Computed values

Q: What does r²SCAN give for the MgB (11-20) surface (R-3m) (6.2 Å thick film)?
A: The calculated bandgap is 0.00 eV.